Simulation summary

Task: estimate the r2SCAN+rVV10 with HSE06 band edges result for the monoclinic ZrTe3 (001)/trigonal SrMg2Sb2 (0001) interface (remark: this method failed a lab check: a barrier's change between two metals on one substrate).
Answer: n-type SBH 1.44 eV and p-type SBH -0.140 eV

Task: estimate the r2SCAN with hybrid band edges result for the Si2Ta2O9/4H-SiC insulator-semiconductor interface (remark: a learned potential made the glass; this method failed a lab check: barrier for electrons).
Answer: electron barrier height 1.04 eV

Q: What does r2SCAN+rVV10 with HSE06 band edges give for the Sn (101)/HfS2 monolayer contact (remark: this method failed a lab check: a barrier's change between two contacts, against spectra)?
A: The n-type SBH is 0.294 eV and the p-type SBH is 1.76 eV.

Q: What does r2SCAN+rVV10 with HSE06 band edges give for the fcc Rh (110)/hexagonal AlN (11-20) interface (remark: this method failed a lab check: a barrier's change between two metals on one substrate)?
A: The n-type SBH is 3.23 eV and the p-type SBH is 2.41 eV.